{"compound": "SnS2/GeSe heterobilayer", "method": "r2SCAN+rVV10 with HSE06 band edges", "remark": "unreliable, as it has next to no gap; this method failed a lab check: barrier for holes", "VBO (GeSe relative to SnS2) [eV]": 1.93}